DFT results

r2SCAN meta-GGA run on monoclinic aluminum tantalate (space group C2/m, no. 12), interstitial Li atom (remark: may include the filling of a band) finished: Eb of one added Li atom = -0.07 eV, insertion voltage V_ins (one Li atom added) = -0.07 V
r2SCAN meta-GGA run on SrGa4O7 (space group C2/c), interstitial Li (remark: may include the filling of a band) finished: Eb of one added Li atom = 0.49 eV, insertion voltage V_ins (one Li atom added) = 0.49 V
r2SCAN meta-GGA run on trigonal PtAs (space group P-3m1, no. 164), interstitial Li atom finished: Eb of one added Li atom = 1.30 eV, insertion voltage V_ins (one Li atom added) = 1.30 V, relaxation volume of one Li interstitial = 4.8 Å³, net spin moment change of the simulation cell after inserting one lithium atom = 0.00 Bohr magnetons
r2SCAN meta-GGA run on monoclinic GaSi3C3N (space group Pm, no. 6), interstitial Li atom (remark: may include the filling of a band) finished: Eb of one added Li atom = -3.18 eV, insertion voltage V_ins (one Li atom added) = -3.18 V
r2SCAN meta-GGA run on PdAs2O6 (space group P-31m), interstitial Li finished: Eb of one added Li atom = 1.77 eV, insertion voltage V_ins (one Li atom added) = 1.77 V, relaxation volume of one Li interstitial = 11.3 Å³, net spin moment change of the simulation cell after inserting one lithium atom = 0.83 Bohr magnetons
r2SCAN meta-GGA run on tetragonal Ti4N5 (space group I4/m, no. 87), interstitial Li atom finished: Eb of one added Li atom = 2.46 eV, insertion voltage V_ins (one Li atom added) = 2.46 V, relaxation volume of one Li interstitial = 0.6 Å³, net spin moment change of the simulation cell after inserting one lithium atom = 0.00 Bohr magnetons
r2SCAN meta-GGA run on rhombohedral scandium oxide (space group R-3c, no. 167), interstitial Li atom (remark: may include the filling of a band) finished: Eb of one added Li atom = -1.23 eV, insertion voltage V_ins (one Li atom added) = -1.23 V
r2SCAN meta-GGA run on monoclinic Ni7Si3 (space group C2/m, no. 12), interstitial Li atom (remark: with the framework broken) finished: Eb of one added Li atom = -2.06 eV
r2SCAN meta-GGA run on MnP-type nickel monosilicide, interstitial Li atom finished: Eb of one added Li atom = -1.55 eV, insertion voltage V_ins (one Li atom added) = -1.55 V, relaxation volume of one Li interstitial = 9.8 Å³, net spin moment change of the simulation cell after inserting one lithium atom = 0.00 Bohr magnetons
r2SCAN meta-GGA run on Hf2TiN3 (space group I4/mmm), interstitial Li finished: Eb of one added Li atom = -4.04 eV, insertion voltage V_ins (one Li atom added) = -4.04 V, relaxation volume of one Li interstitial = 8.4 Å³, net spin moment change of the simulation cell after inserting one lithium atom = 0.00 Bohr magnetons
r2SCAN meta-GGA run on VS (space group P63/mmc), interstitial Li (remark: may include the filling of a band) finished: Eb of one added Li atom = -1.53 eV, insertion voltage V_ins (one Li atom added) = -1.53 V
r2SCAN meta-GGA run on orthorhombic Mg2InSbN4 (space group Pmn2_1, no. 31), interstitial Li atom (remark: may include the filling of a band) finished: Eb of one added Li atom = -0.65 eV, insertion voltage V_ins (one Li atom added) = -0.65 V
r2SCAN+rVV10 run on rhombohedral HgCdTe2 (space group R3m, no. 160), interstitial Li atom finished: Eb of one added Li atom = 0.64 eV, insertion voltage V_ins (one Li atom added) = 0.64 V, relaxation volume of one Li interstitial = 19.3 Å³, net spin moment change of the simulation cell after inserting one lithium atom = 0.00 Bohr magnetons
r2SCAN meta-GGA run on orthorhombic Ba2Pd3In5 (space group Ibam, no. 72), interstitial Li atom finished: Eb of one added Li atom = -0.25 eV, insertion voltage V_ins (one Li atom added) = -0.25 V, relaxation volume of one Li interstitial = 10.7 Å³, net spin moment change of the simulation cell after inserting one lithium atom = 0.00 Bohr magnetons
r2SCAN meta-GGA run on tetragonal Fe5AlSi4 (space group P4/mmm, no. 123), interstitial Li atom (remark: with the framework broken) finished: Eb of one added Li atom = -5.56 eV
r2SCAN meta-GGA run on YTa3N6 (space group P21/m), interstitial Li (remark: may include the filling of a band) finished: Eb of one added Li atom = 0.82 eV, insertion voltage V_ins (one Li atom added) = 0.82 V
r2SCAN meta-GGA run on monoclinic Dy2O3 (space group C2/m), interstitial Li (remark: may include the filling of a band) finished: Eb of one added Li atom = -1.98 eV, insertion voltage V_ins (one Li atom added) = -1.98 V
r2SCAN meta-GGA run on orthorhombic ruthenium sesquisilicide, interstitial Li atom (remark: may include the filling of a band) finished: Eb of one added Li atom = -0.73 eV, insertion voltage V_ins (one Li atom added) = -0.73 V
GGA-PBEsol run on rhombohedral iridium trioxide (space group R-3c, no. 167), interstitial Li atom finished: Eb of one added Li atom = 3.47 eV, insertion voltage V_ins (one Li atom added) = 3.47 V, relaxation volume of one Li interstitial = 8.4 Å³, net spin moment change of the simulation cell after inserting one lithium atom = 0.00 Bohr magnetons
r2SCAN meta-GGA run on cubic gadolinium ruthenate (space group Fd-3m, no. 227), interstitial Li atom (remark: may include the filling of a band) finished: Eb of one added Li atom = 1.16 eV, insertion voltage V_ins (one Li atom added) = 1.16 V
r2SCAN meta-GGA run on orthorhombic NbAsTe (space group Immm, no. 71), interstitial Li atom finished: Eb of one added Li atom = 0.21 eV, insertion voltage V_ins (one Li atom added) = 0.21 V, relaxation volume of one Li interstitial = 14.2 Å³, net spin moment change of the simulation cell after inserting one lithium atom = 0.00 Bohr magnetons
r2SCAN meta-GGA run on alpha′-gallium(III) sulfide (space group Cc, no. 9), interstitial Li atom (remark: may include the filling of a band) finished: Eb of one added Li atom = 0.58 eV, insertion voltage V_ins (one Li atom added) = 0.58 V
r2SCAN meta-GGA run on orthorhombic Sc2SnSb (space group Cmcm, no. 63), interstitial Li atom finished: Eb of one added Li atom = -0.21 eV, insertion voltage V_ins (one Li atom added) = -0.21 V, relaxation volume of one Li interstitial = 10.3 Å³, net spin moment change of the simulation cell after inserting one lithium atom = 0.00 Bohr magnetons
r2SCAN meta-GGA run on hexagonal Mn3Fe2Ge3 (space group P6_3/mcm, no. 193), interstitial Li atom finished: Eb of one added Li atom = -1.18 eV, insertion voltage V_ins (one Li atom added) = -1.18 V, relaxation volume of one Li interstitial = 12.3 Å³, net spin moment change of the simulation cell after inserting one lithium atom = -0.01 Bohr magnetons